{"formula": "CaYSe2", "sg": "P4/mmm", "case": "Zr_Ca, 1-in-8 replacement", "xc": "r2SCAN+SOC", "remark": "doubtful: it includes the strain energy of another functional's geometry", "substitution energy [eV]": 2.31}
{"formula": "NiBiF5", "sg": "C2/c", "case": "Pb_Bi, 1-in-4 replacement", "xc": "PBEsol+DMFT", "remark": "not the ground state", "long-time d-shell moment in the paramagnet (maximum over sites) [μ_B]": 1.916, "largest instantaneous d-shell magnetic moment [μ_B]": 1.940}
{"formula": "LaGaAl2O6", "sg": "P-1", "xc": "DFT-PBEsol", "average electron effective mass [m0]": 0.43}
{"formula": "Ni3AgCu4", "sg": "Pmm2", "xc": "DFT-r2SCAN", "polycrystalline longitudinal elastic wave velocity v_l [km s⁻¹]": 5.168, "polycrystalline transverse sound velocity [km s⁻¹]": 2.578, "Debye temperature Θ_D from the average sound velocity [K]": 378.4}
{"formula": "ScWN3", "sg": "P2_1/m", "case": "(0 0 1) slab, 7.5-Å-thick slab", "xc": "DFT-HSE06", "surface energy per unit area [J/m2]": 1.03}
{"formula": "Sr3PbGe2Se8", "sg": "C2", "xc": "DFT-HSE06", "remark": "doubtful: it includes the strain energy of another functional's geometry", "energy relative to the composition-weighted average of Sr2GeSe4 and Pb2GeSe4 in their Ama2 forms [meV per atom]": 1.544}
{"formula": "Y5Al3C4", "sg": "P4/mbm", "case": "P_C (next to 1 Al), 1-in-16 replacement", "xc": "BLYP", "remark": "doubtful: it includes the strain energy of another functional's geometry", "substitution energy [eV]": -0.47}
{"formula": "SrAlSiH", "sg": "P3m1", "case": "(11-20) slab, 8.4-Å-thick slab", "xc": "DFT-HSE06", "surface energy per unit area [J/m2]": 0.97}